Simulation summary

Crystal	Symmetry	Case	Theory	Result
Pt3In7	Im-3m	neutral Pt-on-In antisite (7-fold site), 40-atom cell	GGA-PBEsol	average DOS within approximately ±0.4 eV of the Fermi level 0.338 states/eV per atom
KCl	-	(110)-oriented film, ~9 Å thick	GGA-PBE	electron affinity (EA) 1.50 eV